Simulation summary

DFT (r2SCAN) predicts that the aluminum antimonide AlSb ([110]–[001] shear strain: +1.5%) has an elastic strain energy of 0.854 meV atom⁻¹ and a shear stress component of 0.619 GPa.
DFT (PBEsol) predicts that CsH₂I [Pmmn] (biaxially strained by +2.4% in the (001) plane) has an elastic strain energy of 1.724 meV atom⁻¹ and a mean in-plane stress σ_∥ (positive = tensile) of 0.365 GPa.
DFT (r2SCAN) gives ordered LiMg₀.₅Hg₀.₅F₃ [R3] (uniaxial ε_[0001] = +3%, ε_⊥ = 0) an elastic strain energy of 2.317 meV atom⁻¹ and an axial stress under uniaxial loading (tensile positive) of 2.152 GPa.
Stillinger-Weber (force field) predicts that Si-III (uniaxial strain ∥ [111]: -1.2%) has an elastic strain energy of -0.427 meV atom⁻¹ and an axial stress under uniaxial loading (tensile positive) of 0.525 GPa.